Calculated properties

compound, space group, case, theory, remark, result, measured
InGa2AlO6, R3, -3% uniaxial strain along [1-100], HSE06@PBE, -, calculated E_gap 4.00 eV, -
MoSeTe, No. 160, +4.5% shear strain between [1-100] and [11-20], PBE+D3(BJ), without LO-TO splitting, highest-frequency Γ mode without LO–TO splitting 316 cm^-1, -
Ca-Zn compound CaZn2, No. 191, +2% biaxial strain in the (0001) plane, GGA-PBE, -, cell volume per atom 22.3 Å³/atom, -
Li-Mg-Sn compound Li2MgSn, No. 225, -, DFT-LDA, -, cell volume per atom 17.3 Å³/atom, -
NaLiSb2Se4, Pmm2, +2% uniaxial strain along [001], GGA-PBEsol, -, "energy difference ΔE with respect to the unstrained lattice 0.861 meV per atom; σ (uniaxial, tension positive) 0.631 GPa", -
CuAgAl, Pmmm, -, PET-OMat-S (machine-learned potential), -, lowest q = 0 optical phonon frequency ν_opt (minus sign if imaginary) -67.13 cm^-1, -
face-centered cubic Ir, -, -, GFN1-xTB (tight binding), -, isotropic shear modulus μ (Hill approximation) 109.6 GPa; aggregate Young's modulus Y (VRH) 280.6 GPa; elastic tensor component C11 351.2 GPa; elastic tensor component C12 143.4 GPa; elastic tensor component C44 113.6 GPa; Poisson's ratio from the Hill-averaged bulk and shear moduli 0.280, "shear modulus = 214 GPa, Young's modulus = 520 GPa (291 K), C11 = 580 GPa (fcc, 298 K), C12 = 242 GPa (single crystal, 300 K), C44 = 262 GPa (fcc), Poisson's ratio = 0.26 (fcc, 298 K, annealed)"
GaAl2Sb3, Imm2, -, GGA-PBE, doubtful: it includes the strain energy of another functional's geometry, ΔH_f -0.17 eV atom⁻¹, -
Bi3Sb5, R3m, -, SevenNet-l3i5 (machine-learned potential), without LO-TO splitting, highest-frequency Γ mode without LO–TO splitting 142 cm^-1, -
Zr2VIr3Si3 (zirconium vanadium iridium silicide), No. 38, -, revTPSS, -, net magnetic moment μ 0.17 μ_B/atom, -
ordered Zr0.75Ti0.25S2, No. 38, -, DFT-LDA, -, calculated E_gap 0.40 eV, -
PdPtCo2O4 (palladium platinum cobalt oxide), No. 12, "+3% uniaxial strain along [001], other dimensions held", GGA-PBE, doubtful, energy difference ΔE with respect to the unstrained lattice 8.606 meV per atom, -
Ba2NbZrO6 (barium niobium zirconium oxide), No. 123, -4.5% biaxial strain in the (100) plane, GGA-PBEsol, -, c 7.913 Å; ρ 6.929 g/cm^3; average nearest-neighbor distance ⟨d_NN⟩ 2.155 Å; smallest first-neighbour distance of zirconium 1.974 Å; largest Zr–ligand distance in the first coordination shell 2.128 Å; strain perpendicular to the (100) plane 2.950 %, -
Hf2ZrTiO8 (hafnium zirconium titanium oxide), No. 111, -, r2SCAN meta-GGA, doubtful: it includes the strain energy of another functional's geometry, ΔH_f -3.72 eV atom⁻¹, -
InGaAlP3 (indium gallium aluminum phosphide), No. 156, +1% biaxial strain in the (10-10) plane, GGA-PBEsol, -, cell volume per atom 22.2 Å³/atom, -
SnGeSi2O8, No. 5, -, PBE+D3(BJ), -, cell volume per atom 13.8 Å³/atom, -